Computed values

When CsU2P3O12 [#14] is calculated with r2SCAN+U, the electron density of states mass is 18 m_e, the effective density of conduction states at 300 K is 1.9e+21 per cm³, the distance to the next conduction band of its spin is 0.00 eV, the distance to the conduction bottom of the other spin is 0.87 eV, the hole mass is 47 m_e and the hole density of states mass is 11 m_e.
We ran DFT-r2SCAN on PuCu2Ba3O9 [#12] and found that its electron density of states mass is 2.8 m_e, its effective density of conduction states at 300 K is 1.1e+20 per cm³, its distance to the next conduction band of its spin is 0.10 eV, its hole mass is 1.9 m_e, its hole density of states mass is 3.5 m_e and its effective density of valence states at 300 K is 1.7e+20 per cm³.
When CsHSeO3 [#2] is calculated with DFT-r2SCAN, the electron density of states mass is 3.8 m_e, the effective density of conduction states at 300 K is 1.9e+20 per cm³, the distance to the next conduction band is 0.35 eV, the hole mass is 4.6 m_e, the hole density of states mass is 6.0 m_e and the effective density of valence states at 300 K is 3.7e+20 per cm³.
When Cu6Ca5O12 [#13] is calculated with DFT-r2SCAN, the electron density of states mass is 3.0 m_e, the effective density of conduction states at 300 K is 1.3e+20 per cm³, the distance to the next conduction band of its spin is 0.12 eV, the hole mass is 6.7 m_e, the hole density of states mass is 7.2 m_e and the effective density of valence states at 300 K is 4.8e+20 per cm³.
When Cr2Ba2CsH11 [#139] is calculated with DFT-r2SCAN, the electron density of states mass is 3.7 m_e, the effective density of conduction states at 300 K is 1.8e+20 per cm³, the distance to the next conduction band of its spin is 0.03 eV, the hole mass is 29 m_e, the hole density of states mass is 29 m_e and the effective density of valence states at 300 K is 3.9e+21 per cm³.
We ran r2SCAN+rVV10 on C10H10Br6CuN2 [#2] and found that its electron density of states mass is 8.9 m_e, its effective density of conduction states at 300 K is 6.7e+20 per cm³, its distance to the next conduction band of its spin is 0.00 eV, its distance to the conduction bottom of the other spin is 1.42 eV, its hole mass is 11 m_e and its hole density of states mass is 4.5 m_e.
We ran DFT-r2SCAN on SrCsHF2 [#123] and found that its electron density of states mass is 1.5 m_e, its effective density of conduction states at 300 K is 4.7e+19 per cm³, its distance to the next conduction band is 0.55 eV, its hole mass is 0.90 m_e, its hole density of states mass is 1.6 m_e and its effective density of valence states at 300 K is 5.2e+19 per cm³.
When CuN2H6Cl2 [#63] is calculated with r2SCAN+rVV10, the electron density of states mass is 3.9 m_e, the effective density of conduction states at 300 K is 1.9e+20 per cm³, the distance to the next conduction band of its spin is 0.05 eV, the hole mass is 1.9 m_e, the hole density of states mass is 9.4 m_e and the effective density of valence states at 300 K is 7.2e+20 per cm³.